Computed values

| crystal | space group | case | theory | remark | result |
|---|---|---|---|---|---|
| ScInAlN3 | P3m1 | - | PBEsol | - | wavenumber of the lowest-lying optical phonon at the Brillouin zone centre (negative if imaginary) 131.9 cm^-1; mean high-frequency relative permittivity 8.221; direction-averaged n(0) 2.867; optical birefringence (extraordinary minus ordinary) -0.007 |
| CaCdC2O6 | R-3 | ε_biax = +1.5% in the (10-10) plane | PET-OMat-S (machine-learned potential) | - | energy difference ΔE with respect to the unstrained lattice 1.949 meV/atom; ⟨σ_∥⟩ (tension positive) 1.684 GPa |
| ordered CoGe0.5Si0.5 | P21 | - | rev-vdW-DF2 | doubtful: it includes the strain energy of another functional's geometry | formation energy -0.40 eV per atom |
| FeSi-type RuSi | P213 | - | PET-OMat-S (machine-learned potential) | - | wavenumber of the lowest-lying optical phonon at the Brillouin zone centre (negative if imaginary) 131.5 cm^-1 |
| AuSb2GaTe5 | P-3m1 | 33% unlike-species pairs, P-3m1 ordering | PET-OMat-S (machine-learned potential) | doubtful: it includes the strain energy of another functional's geometry | E − E(P3m1 ordering) -0.392 meV/atom |
| NiPdSi2 | P21/m | - | SCAN | - | DOS within ~0.2 eV of E_F 0.285 states/eV per atom |
| CdInAlO4 | Imma | - | PET-OMat-S (machine-learned potential) | - | volume 12.6 Å3/atom |
| NiBrI | R3m | ε_biax = -1.5% in the (0001) plane | PBE+D3(BJ) | - | lattice parameter along the a axis 3.727 angstrom; length of lattice vector c 18.46 angstrom; crystallographic density D_x 5.957 g/cm3; average nearest-neighbor distance ⟨d_NN⟩ 2.594 angstrom; minimum first-shell distance around I 2.654 angstrom; longest I–neighbour distance in the first coordination sphere 2.654 angstrom |